Calculated properties

DFT (PBEsol) predicts that Mg₂RhAl₃ (R3̄m) (under an applied pressure of 10 GPa) has a density of states within about 0.2 eV of the Fermi level of 0.310 states/eV per atom.